DFT results

With BLYP, we obtain for Rh3Pd [I4/mmm] a V/N of 15.2 Å3/atom.